Within r²SCAN+rVV10, the reaction O-H* + Ru(dmbd)(CO)3 → O-Ru(CO)3(dmbd·H)* (Ru(dmbd)(CO)3 = tricarbonyl(2,3-dimethylbutadiene)ruthenium) on Si(100)-(2×1), with one OH and one H on each dimer, and every OH on the same side of the row (1.18 nm² cell) (remark: this method missed its lab check on barriers; the saddle may be that of another motion) is found to have an activation energy from the adsorbed state of 1.38 eV and a transition-state energy referenced to the reactants at infinite separation of 0.67 eV.
Within transition-state theory on r²SCAN+rVV10, the reaction HfCl4 → HfCl3* + Cl* at a full inhibitor layer of trimethoxy(propyl)silane (bound by Si(nPr)(OMe)3 → SiC6H15O3* + ½ H2; 1.4 per nm²) on pristine Co(0001) (supercell area 1.47 nm², p_gas = 10 Pa) (remark: not checked against measurements; a higher saddle may lie on the way; no saddle was found; the product can fall back, so it assumes a further step that takes 1 s; the products lie above the transition state; with estimated vibrations) is found to have a log10 of the net rate per site in s⁻¹ at 150 °C, for this reaction in the absence of competing ones of -8.1, a log10 of the net rate per site in s⁻¹ at 250 °C, for this reaction in the absence of competing ones of -6.6 and a log10 of the net rate per site in s⁻¹ at 350 °C, for this reaction in the absence of competing ones of -5.5.
Within transition-state theory on optB88-vdW//r²SCAN+rVV10 (no better than guessing on published processes), the initial uptake of Co(CO)3(NO) with no inhibitor on bare TiN(100) against amorphous SiO2 terminated by 4.1 OH per nm² (at 10 Pa precursor) (remark: r2SCAN+rVV10 missed its lab check on sticking probabilities; first steps on ideal surfaces, not a film's selectivity; one patch of a glass that a learned potential made; the slab has a lower form; this approach missed its lab check on selectivity; uptake on TiN(100) may be too high) is found to have a base-10 logarithm of the TiN(100)-to-SiO2 uptake rate ratio at 150 °C of 10.9, a base-10 logarithm of the TiN(100)-to-SiO2 uptake rate ratio at 250 °C of 9.5 and a base-10 logarithm of the TiN(100)-to-SiO2 uptake rate ratio at 350 °C of 8.5.
Within transition-state theory on optB88-vdW//r²SCAN+rVV10, the reaction Ru(dmbd)(CO)3 → C9H9O3Ru* + H* (by C-H scission, on the surface's metal atoms; Ru(dmbd)(CO)3 = tricarbonyl(2,3-dimethylbutadiene)ruthenium) on Mo(110)-(2×1)-O (0.5 ML, threefold hollow sites) (supercell area 1.12 nm², p_gas = 10 Pa) (remark: r2SCAN+rVV10 missed its lab check on sticking probabilities) is found to have a log10 of the rate constant of the reverse reaction in s⁻¹ at 250 °C of 9.1 and a log10 of the reaction probability per surface collision at 250 °C of -5.2.